crystal & space group & theory & result \\
\hline
monoclinic RbAg2Br6 & C2/m, #12 & r2SCAN+rVV10 & volume per atom 33.8 Å³/atom \\
monoclinic Np(PO4)Cl & C2/m, #12 & DFT-r2SCAN & formation energy per atom -2.83 eV per atom \\
monoclinic RbNa2PbF8 & P2/m, #10 & DFT-r2SCAN & max. atomic-sphere spin moment m_s 0.48 μB \\
BaIn2Te4 & I4/m & r2SCAN+rVV10 & modulus of the indium nuclear quadrupole coupling e²Qq/h 3.46 MHz; frequency of the uppermost In NQR line 0.577 MHz; principal EFG component V_zz at the Te site -35.2 ×10²¹ V/m²; electric field gradient asymmetry η at the tellurium nucleus 0.00 \\
rhombohedral YHfAs2 & R-3m, #166 & DFT-r2SCAN & density of electronic states at ε_F 0.38 per eV per atom \\
hexagonal Na2Ba6Cr2Ru2O17 & P63/mmc, #194 & r2SCAN shifted to the HSE06 gap & zero-frequency electronic refractive index 2.04; high-frequency dielectric constant 4.18; n at 589 nm 2.15; Δn (long-wavelength limit) 0.104; birefringence at a wavelength of 589 nm 0.169; direct absorption edge (α = 1 μm⁻¹) 2.37 eV \\
monoclinic Ni4ZnN & C2/c, #15 & DFT-r2SCAN & principal EFG component V_zz at the Zn site 2.50 ×10²¹ V/m²; electric field gradient asymmetry η at the zinc nucleus 0.52; modulus of the zinc nuclear quadrupole coupling e²Qq/h 7.39 MHz; frequency of the uppermost Zn NQR line 2.11 MHz; principal EFG component V_zz at the N site -0.99 ×10²¹ V/m²; electric field gradient asymmetry η at the nitrogen nucleus 0.99 \\
tetragonal MgNi5Sb & P4/mmm, #123 & DFT-r2SCAN & magnetic moment per atom 0.00 μB per atom \\
monoclinic Cu(BF4)2 & C2/m, #12 & r2SCAN+U+rVV10 & average QTAIM charge of Cu 1.51 e; average QTAIM charge of B 2.52 e; average QTAIM charge of F -0.82 e \\
rhombohedral KLu(SeO4)2 & R-3, #148 & DFT-r2SCAN & formation energy per atom -1.67 eV per atom \\
orthorhombic La2AgGaS5 & Cmc21, #36 & DFT-r2SCAN & closest Ga–S contact distance 2.27 Å; closest Ag–S contact distance 2.51 Å; closest La–S contact distance 2.82 Å \\
α-Li3N & - & DFT-r2SCAN & 2p-projected electron count per N site in the occupied bands 4.9; centre of gravity of the occupied N 2p states with respect to the top of the valence band -1.11 eV \\
monoclinic Y5Ir2O12 & C2/m, #12 & DFT-r2SCAN & electron effective mass for density of states calculations 14 m0; electron effective density of states (Nc) at room temperature 1.3e+21 cm^-3; energy separation to the next conduction band of the same spin 0.02 eV; hole effective mass m_h* 5.9 m0; density of states effective mass of holes 9.3 m0; N_v at room temperature 7.1e+20 cm^-3 \\
monoclinic SnSO4 & P21/c, #14 & DFT-r2SCAN & 46 component of the elastic stiffness tensor in Voigt notation 1.2 GPa \\
hexagonal SrZnGe & P63/mmc, #194 & DFT-r2SCAN & mean atoms-in-molecules (AIM) basin volume for Sr 20.0 Å³; mean atoms-in-molecules (AIM) basin volume for Zn 20.9 Å³; mean atoms-in-molecules (AIM) basin volume for Ge 32.4 Å³ \\
hexagonal BaPdO3 & P63mc, #186 & DFT-r2SCAN & 11 component of the elastic stiffness tensor in Voigt notation 125 GPa; 12 component of the elastic stiffness tensor in Voigt notation 43.8 GPa; 13 component of the elastic stiffness tensor in Voigt notation 25.3 GPa; 33 component of the elastic stiffness tensor in Voigt notation 196 GPa; 44 component of the elastic stiffness tensor in Voigt notation 9.2 GPa \\